CHCOH adsorbed on Ru(0001); RPBE//rev-vdW-DF2 (remark: the same calculation in rev-vdW-DF2 missed its lab check on binding energies); free energy of adsorption with harmonic vibrational contributions at 200 °C and 10 Pa -1.41 eV; free energy of adsorption with harmonic vibrational contributions at 300 °C and 10 Pa -1.13 eV; free energy of adsorption with harmonic vibrational contributions at 400 °C and 10 Pa -0.86 eV
Pca2₁ HfO2, (001) film at 0% biaxial strain, uniform polarization reversal through the tetragonal structure; r2SCAN (remark: not checked against measurements); polarization switching barrier 87.1 meV per formula unit; ½ΔP on switching, c-axis component 52.1 μC/cm2
amorphous oxide with a metal composition of In:Ga:Zn = 1:3:6, O atom (bonded to 2 In and 2 Zn; 2.89 Å from the defect) at an O vacancy (charge 0; the missing O was bonded to 1 In and 2 Zn; nearest metals Zn at 1.6 Å, Zn at 1.7 Å, In at 1.9 Å, Zn at 3.0 Å and Zn at 3.0 Å); r2SCAN (remark: such values missed their lab check; a learned potential made the glass); electric quadrupole coupling constant C_Q of the O-17 nucleus -3.04 MHz; EFG asymmetry parameter η 0.68
a shorted capacitor of polar (Pca21) ZrO2 (001) between Ta-ended TaC(111) electrodes, 8 cation planes thick, rock-salt TaC strained to fit the film, abrupt single-domain model, polarization counted from cubic fluorite; RPBE on r2SCAN+rVV10 geometries (remark: the same calculation in r2SCAN+rVV10 missed its lab check; includes any change in the interface's bonding); n-type SBH difference between polarization states (away from minus toward the electrode) -0.56 eV
Zr3Al (Pm-3m); optB88-vdW//rev-vdW-DF2; ΔfH at T = 298 K within the harmonic approximation -0.310 eV per atom
Ta (Im-3m), unsupported (110) film with a thickness of 3.98 nm, made, 17 atomic layers, 300 K, current along [001]; r2SCAN (remark: not checked against measurements); ballistic conductance per unit width at E − EF = -0.2 eV 92.7 G₀/nm; ballistic conductance per unit width at E − EF = -0.1 eV 89.6 G₀/nm; ballistic conductance per unit width at E − EF = +0.1 eV 81.2 G₀/nm; ballistic conductance per unit width at E − EF = +0.2 eV 76.2 G₀/nm
CH3NH adsorbed on Si-terminated TiSi(210) (axes b < c < a); rev-vdW-DF2 (remark: this method missed its lab check); formation energy relative to CH4(g), NH3(g) and H2(g) 0.14 eV
alpha-GeTe, copper interstitial; DD-RSH-CAM; dNN(Cu–Ge) at q = +1 2.42 Å
amorphous oxide with a metal composition of In:Ga:Zn = 3:2:1, O atom (bonded to 2 In, 1 Ga and 1 Zn; 3.39 Å from the defect) at an O vacancy holding two H (charge +2; as one H on metal and a hydroxyl; the missing O was bonded to 2 In and 1 Zn; nearest metals In at 1.9 Å, Zn at 2.3 Å, In at 2.6 Å, Ga at 2.9 Å and Ga at 3.3 Å); HSE06 on r2SCAN geometries (remark: such values missed their lab check; a learned potential made the glass); electric quadrupole coupling constant C_Q of the O-17 nucleus -1.49 MHz
amorphous Si3N4 with 4.3 NH2 and 4.3 NH per nm², reaction [C2F3O2]* + MoO2Cl2 → Cl* + [C2F3O2]MoO2Cl at a full inhibitor layer of CF3COOH (bound by CF3COOH + NH2* → C2O2F3* + NH3; 3.4 per nm²), less one molecule per cell,, 1.16 nm² cell; r2SCAN+rVV10 (remark: one patch of a glass that a learned potential made; the slab has a lower form); Bader partial charge on the reacting Si atom in the transition-state structure 3.09 e; Bader partial charge on the reacting O atom in the transition-state structure -1.33 e; Bader partial charge on the reacting Mo atom in the transition-state structure 2.53 e; Bader partial charge on the reacting Cl atom in the transition-state structure -0.66 e
ZnInGaO4 (R3m), zinc-site niobium; DD-RSH-CAM; PL FWHM (300 K, hole capture, initial charge +2) 0.79 eV
the Au adatom on Al/Au-terminated fluorite AuAl2(110), ideal cut; RPBE (remark: the same calculation in r2SCAN missed its lab check on pure metals' adatoms; may depend on the cell's size; this ideal face wouldn't be stable in equilibrium); Em∥, migration barrier in the [-110] direction 0.37 eV; migration energy Em for motion across [-110] 0.95 eV
isolated Mo adatom on Mo(110) with 0.25 ML of Ga substituted into the surface layer; transition-state theory on r2SCAN+rVV10 (remark: not checked against measurements; the added element's arrangement is assumed); surface-diffusion hop rate per path, lowest-barrier direction, 25 °C 2e-09 s⁻¹; surface-diffusion hop rate per path, lowest-barrier direction, 100 °C 3.5e-05 s⁻¹; surface-diffusion hop rate per path, lowest-barrier direction, 250 °C 2.5 s⁻¹; surface-diffusion hop rate per path, lowest-barrier direction, 400 °C 1200 s⁻¹
the reaction SiI3N(C(CH3)(NCH(CH3)2))(CH(CH3)2)* → iPr-amd* + SiI3* on Co/Si-terminated CoSi(100), iPr-amd: N,N'-diisopropylacetamidinate; RPBE//rev-vdW-DF2 (remark: not checked against measurements; an adsorbate has partly split; a lower, chelated state may have been missed); reaction energy for separately adsorbed reactants and products -1.55 eV
gas-phase dissociative ionization e⁻ + Ga(NHMe) → Ga + NHMe⁺ (rearranged) + 2 e⁻; ωB97M-V//ωB97X-D3(BJ) (remark: not checked against measurements); 0 K thermochemical threshold energy 9.25 eV
SiGe (F-43m) with P on 3.7% of the Si sites (8.7×10²⁰ cm⁻³), ordered alloy, periodic array of neutral dopants, at the undoped r2SCAN lattice, no spin-orbit coupling; HSE06 on r2SCAN geometries (remark: this method missed its lab check); m*_opt (undoped host, rigid bands, same electron concentration) 0.368 m0; unscreened plasma frequency ħω_p (rigid-band model of the undoped host, same electron density) 1.80 eV
rutile-type TiO2 incorporating 3 Ga on the Ti sublattice and 1 Ga in the interstices per 12 formula units, lowest arrangement found, stress-free, space group P1, the ideal rutile cell's axes a ≤ b; PBEsol (remark: not checked against measurements; the rutile cell can't hold a distortion that may lower it); a-axis length 4.609 Å; unit-cell dimension b 4.721 Å; length of lattice vector c 2.937 Å; volume per formula unit 31.95 Å³; max. cell-angle deviation from 90° 0.1 °
one N atom on unsupported pristine single-layer graphene, at the transition state for passing through; HSE06-D3(BJ) on r2SCAN+rVV10 geometries (remark: bonds of the sheet break open; the spin state depends on the k-mesh); total spin moment Ms 1 μB
Langmuir–Hinshelwood reaction IrCl(CO)3* + SiI3* → Ir(CO)3* + SiClI3* on the Si termination of IrSi(011) (axis convention b < a < c); optB88-vdW//rev-vdW-DF2 (remark: the same calculation in rev-vdW-DF2 missed its lab check; further bonds break past the saddle); activation barrier with respect to the separately adsorbed reactants 0.99 eV
otherwise pristine Si(001)-2×1 surface except for one Ga atom located just underneath the site, reaction H* + H* → H2(g) (recombinative desorption) at neighbouring atoms of two dimers in one row (Si-H and Si-H), 2.36 nm² cell; HSE06-D3(BJ)//r2SCAN+rVV10 (remark: not checked against measurements; a bare dimer is flat rather than buckled in some state; includes a rearrangement after desorption; other bonds change too); desorption energy of the gas-phase product -0.18 eV
gaseous In(CF3)3, name: tris(trifluoromethyl)indium; ωB97X-D3(BJ); ZPVE 1.090 eV
monoclinic ZrO2 (P21/c), Sn on Zr's site, in its lowest form at each charge; HSEsol (remark: not checked against measurements); (0/2-) defect level above the top of the valence band 4.56 eV; pressure coefficient of ε(0/-2) − EV 53 meV/GPa; pressure coefficient of the depth of the (0/-2) charge transition level below the conduction band edge -46 meV/GPa
interstitial N2 molecule in amorphous In-Ga-Zn oxide (In:Ga:Zn = 1:4:1), at a site beside a void where it rests at charge 0 as an N2 molecule, with N bonded to no metal, and N bonded to no metal, Fermi level at the conduction band minimum, against N2 gas; r2SCAN (remark: a learned potential made the glass; not checked against measurements; without dispersion; one site in one model); charged-state formation energy (q = 0) 1.47 eV
diamond cubic Si (Fd-3m), interstitial N, net spin 1 μB at charge 0 and 0 μB at charge -1, in a metastable form at charge 0; HSE06 (remark: such values missed their lab check); E(q = 0, Req of q = -1) − E(q = 0, Req of q = 0) 0.14 eV; Huang–Rhys S of the final charge state 0 after a vertical transition at the geometry of charge state -1 6.0; ħΩ (charge 0, 0/-1 configuration coordinate) 23 meV; E(q = -1, Req of q = 0) − E(q = -1, Req of q = -1) 0.14 eV; Huang–Rhys S of the final charge state -1 after a vertical transition at the geometry of charge state 0 7.5; ħΩ (charge -1, 0/-1 configuration coordinate) 19 meV
step in which adsorbed MoI4 and adsorbed SiH3 react to give adsorbed MoI3 and adsorbed SiH3I on Si-terminated tetragonal MoSi2(112); r2SCAN+rVV10//rev-vdW-DF2 (remark: the same calculation in rev-vdW-DF2 missed its lab check; a lower path, on which other bonds change too, may exist; no saddle, as the path falls straight to the products; further bonds break past the saddle); activation energy along the proposed path, from separately adsorbed reactants 0.42 eV
the reaction CH3CNHC* → CH3CNC* + H* on Rh(111); rev-vdW-DF2 (remark: this method missed its lab check); Ea from the adsorbed reactant 1.31 eV
gas-phase reaction B(OEt)3 → B(OH)(OEt)2 + C2H4; r2SCAN-D4//PBE0-D3(BJ) (remark: not checked against measurements); ΔH^‡(298 K), single step 252.5 kJ mol⁻¹
4H-SiC (P63mc), silicon-site manganese, 4H polytype, quasi-cubic (k) Si site, charge -2, 5 unpaired electrons, no free-carrier scattering, 1e20 defects/cm³; HSE06 (partly with r2SCAN force constants) + T-matrix and Boltzmann transport (remark: the same calculation in r2SCAN missed its lab check on dopants that give free carriers; leaves out scattering by the defect's spin or reorientation); average inverse relaxation time for phonon-defect scattering at 2 THz (mass term only) 0.070 ns⁻¹; average inverse relaxation time for phonon-defect scattering at 3 THz (mass term only) 0.41 ns⁻¹; average inverse relaxation time for phonon-defect scattering at 4 THz (mass term only) 1.6 ns⁻¹; average inverse relaxation time for phonon-defect scattering at 6 THz (mass term only) 18 ns⁻¹; average inverse relaxation time for phonon-defect scattering at 8 THz (mass term only) 97 ns⁻¹; average inverse relaxation time for phonon-defect scattering at 12 THz (mass term only) 42 ns⁻¹
Al3Ta(001) (I4/mmm), outer planes as cut: Al2/AlTa/Al2/AlTa at depths of 0.0/2.1/4.3/6.4 Å, axes: 3.8 × 3.8 × 8.6 Å; optB88-vdW//rev-vdW-DF2 (remark: not checked against measurements); E_vac − EF 4.41 eV [experimental value: Al3Ta (phase not stated): work function = 3 eV (1500 K, approximate)]
amorphous In-Ga oxide (In:Ga = 1:1), Ga atom (bonded to 5 O; 3.29 Å from the defect) at interstitial H (charge +1; as a hydroxyl; nearest metals Ga at 2.4 Å, In at 2.6 Å, Ga at 2.9 Å, In at 3.0 Å and In at 3.2 Å); r2SCAN (remark: such values missed their lab check; a learned potential made the glass); quadrupole interaction constant C_Q of the ⁷¹Ga nucleus -19.7 MHz; EFG asymmetry parameter η 0.63
dissociative attachment process e + AsF2Br → Br⁻ + AsF2 in the gas phase; ωB97M-V//ωB97X-D3(BJ) (remark: not checked against measurements); 0 K thermochemical threshold energy -0.46 eV
Al (Fm-3m), A step (close-packed, with a square microfacet) on the (111) surface, unreconstructed, one layer high, from the vicinal (557) surface with terraces 13.9 Å wide; LDA on rescaled PBEsol geometries (remark: such dipoles came out smaller than the few measured ones); step-edge dipole p_step per unit cell along the step (positive if the work function drops) -0.064 D